Computed values

HSE06 at r²SCAN's lattice gives the B_Si–P_Si pair in HfSiO4 in I4_1/amd, no. 141 (Cs-symmetric defect, net charge 0) an average P–O bond length over 4 bonds to the defect P of 1.538 angstrom and an average B–O bond length over 4 bonds to the defect B of 1.509 angstrom.